rhombohedral Mn3PdO8 (R-3m, rhombohedral) by r2SCAN+U+rVV10 → magnetization M 0.75 μB/atom
orthorhombic AuAlSe2 (Ibam, orthorhombic), self-localized electron by r2SCAN+rVV10 (remark: no self-trapped carrier was found) → polaron stabilization energy 0.00 eV